compound	system	method	remark	result
gas-phase ion-pair formation e⁻ + AlMe(nPr) → Al(nPr)⁺ + CH3⁻ + e⁻	-	PBE0-D3(BJ)//ωB97X-D3(BJ)	not checked against measurements	thermochemical threshold energy at 0 K 9.25 eV
SiH$_{4}$ adsorbed on bare hexagonal La$_{2}$O$_{3}$(0001)	0.83 intact molecules per nm²	r²SCAN+rVV10	-	shortest bond from adsorbate H to surface La 2.56 Å; shortest bond from adsorbate Si to surface O 1.81 Å; largest change in Si-H bond length on adsorption 0.060 Å